Calculated properties

CoTiVO4 [Cm]
functional: PBEsol
magnetic moment: 0.08 μB/atom

ordered Mo0.5W0.5Si2 [P4/nmm]
functional: MACE-MPA-0 (machine-learned potential)
bulk modulus: 277 GPa